DFT results

Calculations on a Pd(111)/TiO2(110) (rutile structure) stack with r2SCAN+rVV10 yield a vertical distance across the interface of 1.82 angstrom.

With r2SCAN+rVV10, we obtain for a Cu(111)/ZrO2(111) (baddeleyite structure) stack a vertical distance across the interface of 1.61 angstrom.

Calculations on RuAl(110) on ZrO2(100) (polar orthorhombic hafnia structure) with r2SCAN+rVV10 yield a vertical distance across the interface of 1.59 angstrom.

With r2SCAN+rVV10, we obtain for an Au(111)/SrO(001) (rock salt structure) stack a vertical distance across the interface of 2.88 angstrom.

With r2SCAN+rVV10, we obtain for a Ta(110)/LiCl(001) (rock salt structure) stack a vertical distance across the interface of 2.02 angstrom.

With r2SCAN+rVV10, we obtain for an Au(111)/ZrO2(210) (polar orthorhombic hafnia structure) stack a vertical distance across the interface of 2.19 angstrom.

Calculations on Rh(001) on Si-ended La2SiO5(010) (X1 oxyorthosilicate structure) with r2SCAN+rVV10 yield a vertical distance across the interface of 1.83 angstrom.

With r2SCAN+rVV10, we obtain for an Ag(111)/Li3PO4(010) (lithiophosphate structure) stack a vertical distance across the interface of 2.72 angstrom.

With r2SCAN+rVV10, we obtain for a Cu(111)/HfO2(101) (tetragonal zirconia structure) stack a vertical distance across the interface of 2.00 angstrom.

With r2SCAN+rVV10, we obtain for Pd(001) on Al2O3(0001) (corundum structure) a vertical distance across the interface of 1.91 angstrom.

Calculations on a Sn(100)/BeAl2O4(100) (olivine structure) stack with r2SCAN+rVV10 yield a vertical distance across the interface of 2.22 angstrom.

With r2SCAN+rVV10, we obtain for a Sb(0001)/ZnF2(100) (rutile structure) stack a vertical distance across the interface of 2.64 angstrom.

Calculations on a Zr(0001)/CaF2(111) (fluorite structure) stack with r2SCAN+rVV10 yield a vertical distance across the interface of 2.45 angstrom.

Calculations on a Pd(111)/Ga2O3(01−12) (corundum structure) stack with r2SCAN+rVV10 yield a vertical distance across the interface of 2.06 angstrom.

Calculations on Pt(111) on Ga2O3(010) (β-gallia structure) with r2SCAN+rVV10 yield a vertical distance across the interface of 2.06 angstrom.

Calculations on a Bi(0001)/Li2CO3(001) (zabuyelite structure) stack with r2SCAN+rVV10 yield a vertical distance across the interface of 3.13 angstrom.

With r2SCAN+rVV10, we obtain for Rh(111) on Ti-ended PbTiO3(100) (tetragonal perovskite structure) a vertical distance across the interface of 2.02 angstrom.

With r2SCAN+rVV10, we obtain for a CuZn(110)/SrHfO3(001) (orthorhombic perovskite structure) stack a vertical distance across the interface of 2.19 angstrom.

With r2SCAN+rVV10, we obtain for a Ga(010)/SrF2(110) (fluorite structure) stack a vertical distance across the interface of 2.68 angstrom.

Calculations on a Pt(001)/HfO2(111) (baddeleyite structure) stack with r2SCAN+rVV10 yield a vertical distance across the interface of 1.78 angstrom.

Calculations on Co(0001) on NaCl(110) (rock salt structure) with r2SCAN+rVV10 yield a vertical distance across the interface of 2.43 angstrom.

Calculations on a Nb(110)/MgO(001) (rock salt structure) stack with r2SCAN+rVV10 yield a vertical distance across the interface of 2.58 angstrom.

With r2SCAN+rVV10, we obtain for a Bi(0001)/YVO4(110) (zircon structure) stack a vertical distance across the interface of 2.73 angstrom.

Calculations on an Au(111)/HfO2(111) (baddeleyite structure) stack with r2SCAN+rVV10 yield a vertical distance across the interface of 2.11 angstrom.